According to HSE03, La6C2SnSb (Fm-3m) has a Poisson's ratio (Voigt–Reuss–Hill average) of 0.225, a polycrystalline longitudinal sound velocity of 4.426 km/s, a polycrystalline shear wave velocity of 2.638 km/s and a Debye temperature from elastic constants of 285.9 K.

According to PBEsol, MgTiNi4 (F-43m) (fixed MgZrNi4 cell) has a Poisson's ratio (Voigt–Reuss–Hill average) of 0.281, a polycrystalline longitudinal sound velocity of 5.865 km/s, a polycrystalline shear wave velocity of 3.236 km/s and a Debye temperature from elastic constants of 457.1 K.

According to PBEsol, Sr2ScNbO6 (Fm-3m) has a Poisson's ratio (Voigt–Reuss–Hill average) of 0.253, a polycrystalline longitudinal sound velocity of 7.521 km/s, a polycrystalline shear wave velocity of 4.327 km/s, a Debye temperature from elastic constants of 607.0 K and a hole effective mass (harmonic mean over directions) of 1.264 m_0.

According to HSE06, ZrCu4Zn (F-43m) has a Poisson's ratio (Voigt–Reuss–Hill average) of 0.297, a polycrystalline longitudinal sound velocity of 5.072 km/s, a polycrystalline shear wave velocity of 2.727 km/s and a Debye temperature from elastic constants of 376.9 K.

At the PBEsol level, MnPt2Al (Cmmm) (remark: not the ground state) shows a Poisson's ratio (Voigt–Reuss–Hill average) of 0.309, a polycrystalline longitudinal sound velocity of 4.746 km/s, a polycrystalline shear wave velocity of 2.497 km/s and a Debye temperature from elastic constants of 343.2 K.

At the r2SCAN level, VRuCoNi (Pmmm) (on the lattice of VRuCoPt) (remark: doubtful) shows a Poisson's ratio (Voigt–Reuss–Hill average) of 0.240, a polycrystalline longitudinal sound velocity of 5.562 km/s, a polycrystalline shear wave velocity of 3.255 km/s and a Debye temperature from elastic constants of 458.8 K.

According to HSE06, Pt4Cd3Al (I4/mmm) (remark: doubtful) has a Poisson's ratio (Voigt–Reuss–Hill average) of 0.341 and a polycrystalline longitudinal sound velocity of 4.074 km/s.

According to r2SCAN, LiTaO3 (Pm-3m) has a Poisson's ratio (Voigt–Reuss–Hill average) of 0.275, a polycrystalline longitudinal sound velocity of 7.520 km/s, a polycrystalline shear wave velocity of 4.190 km/s and a Debye temperature from elastic constants of 604.4 K. As measured, LiTaO3 (R3c) has a longitudinal speed of sound of 6.2 km/s (single crystal), a transverse speed of sound of 3.6 km/s and a Debye temperature of 504 K (single crystal, from elastic constants, tantalum-rich crystal, from measured elastic constants). As measured, LiTaO3 (trigonal, R3c) has a Poisson's ratio of 0.207 (298 K, Hill average of measured adiabatic single-crystal elastic constants).

According to r2SCAN, SnSTe (F-43m) has a Poisson's ratio (Voigt–Reuss–Hill average) of 0.286, a polycrystalline longitudinal sound velocity of 3.340 km/s, a polycrystalline shear wave velocity of 1.827 km/s and a Debye temperature from elastic constants of 196.7 K.

According to PBEsol, Y4Ir7Pb6 (Im-3m) has a Poisson's ratio (Voigt–Reuss–Hill average) of 0.281, a polycrystalline longitudinal sound velocity of 4.102 km/s, a polycrystalline shear wave velocity of 2.263 km/s and a Debye temperature from elastic constants of 276.0 K.

According to PBEsol, Rb2MnI6 (Fm-3m) has a Poisson's ratio (Voigt–Reuss–Hill average) of 0.349, a polycrystalline longitudinal sound velocity of 2.001 km/s, a polycrystalline shear wave velocity of 0.963 km/s and a Debye temperature from elastic constants of 96.31 K.

At the PBEsol level, Ir7Sn (Fm-3m) shows a Poisson's ratio (Voigt–Reuss–Hill average) of 0.273, a polycrystalline longitudinal sound velocity of 5.295 km/s, a polycrystalline shear wave velocity of 2.960 km/s and a Debye temperature from elastic constants of 400.9 K.

According to rev-vdW-DF2, B1 cadmium monoxide (remark: doubtful: two programs disagree under rev-vdW-DF2) has a Poisson's ratio (Voigt–Reuss–Hill average) of 0.342.

According to PBEsol, K2BiRuO6 (Fm-3m) (remark: doubtful: two programs disagree under PBEsol) has a Poisson's ratio (Voigt–Reuss–Hill average) of 0.303 and a polycrystalline longitudinal sound velocity of 5.575 km/s.

At the r2SCAN level, NbCo2Fe (P4/mmm) (remark: not the ground state; doubtful: it relaxed to a cell whose proportions differ from the given one's by over 8%) shows a Poisson's ratio (Voigt–Reuss–Hill average) of 0.298, a polycrystalline longitudinal sound velocity of 5.978 km/s, a polycrystalline shear wave velocity of 3.209 km/s and a Debye temperature from elastic constants of 453.6 K.

According to PBEsol, LiMgPtSb (F-43m) has a Poisson's ratio (Voigt–Reuss–Hill average) of 0.337, a polycrystalline longitudinal sound velocity of 4.031 km/s, a polycrystalline shear wave velocity of 2.000 km/s and a Debye temperature from elastic constants of 260.7 K.

At the r2SCAN level, Ba2IrZnS6 (Fm-3m) shows a Poisson's ratio (Voigt–Reuss–Hill average) of 0.393, a polycrystalline longitudinal sound velocity of 4.170 km/s, a polycrystalline shear wave velocity of 1.754 km/s and a Debye temperature from elastic constants of 209.7 K.

At the PBEsol level, Ba4AsSe3 (Pm-3m) shows a Poisson's ratio (Voigt–Reuss–Hill average) of 0.289, a polycrystalline longitudinal sound velocity of 3.563 km/s, a polycrystalline shear wave velocity of 1.940 km/s and a Debye temperature from elastic constants of 196.6 K.

According to r²SCAN+rVV10, La3Se4 (R-3m) (remark: doubtful) has a Poisson's ratio (Voigt–Reuss–Hill average) of 0.320.

At the PBEsol level, YIn3N4 (Pm-3m) shows a Poisson's ratio (Voigt–Reuss–Hill average) of 0.245, a polycrystalline longitudinal sound velocity of 6.314 km/s, a polycrystalline shear wave velocity of 3.667 km/s and a Debye temperature from elastic constants of 514.7 K.

At the PBEsol level, TiMnFePt (F-43m) shows a Poisson's ratio (Voigt–Reuss–Hill average) of 0.364, a polycrystalline longitudinal sound velocity of 5.037 km/s, a polycrystalline shear wave velocity of 2.328 km/s and a Debye temperature from elastic constants of 328.6 K.

At the r2SCAN level, Mo3IrN (Pm-3m) (fixed Cr3IrN cell) shows a Poisson's ratio (Voigt–Reuss–Hill average) of 0.299, a polycrystalline longitudinal sound velocity of 8.240 km/s, a polycrystalline shear wave velocity of 4.413 km/s and a Debye temperature from elastic constants of 648.6 K.

According to r2SCAN, Ag3Cd (Pm-3m) (fixed Ag3In cell) has a Poisson's ratio (Voigt–Reuss–Hill average) of 0.364, a polycrystalline longitudinal sound velocity of 3.464 km/s, a polycrystalline shear wave velocity of 1.602 km/s and a Debye temperature from elastic constants of 203.5 K.

According to PBEsol, Li2CdSn (F-43m) has a Poisson's ratio (Voigt–Reuss–Hill average) of 0.278.